Calculations on TiNbSi₄ (F222) with DFT-PBEsol yield a cell length a of 4.783 angstrom, a b-axis lattice constant of 8.258 angstrom, a lattice parameter c of 8.567 angstrom, a theoretical density of 4.968 g/cm³, a mean nearest-neighbor separation of 2.533 angstrom and a closest atom–atom distance of 2.516 angstrom.
Calculations on Fe3Ni2 (Fmmm) with DFT-PBE yield a cell length a of 3.117 angstrom, a b-axis lattice constant of 3.822 angstrom, a lattice parameter c of 19.17 angstrom, a theoretical density of 8.289 g/cm³, a mean nearest-neighbor separation of 2.442 angstrom and a closest atom–atom distance of 2.430 angstrom.
With DFT-PBEsol, we obtain for O_N in Ta₂N (P-3m1) (1 out of 9) a cell length a of 3.069 angstrom, a lattice parameter c of 4.854 angstrom, a mean dopant–neighbour distance over the 6 closest atoms of 2.217 angstrom and a volume change per atom of 0.169 %.
Calculations on CoPt₂Al₂ (Imm2) with DFT-PBE yield a cell length a of 2.786 angstrom, a b-axis lattice constant of 3.721 angstrom, a lattice parameter c of 13.58 angstrom, a theoretical density of 11.87 g/cm³, a mean nearest-neighbor separation of 2.492 angstrom and a closest atom–atom distance of 2.447 angstrom.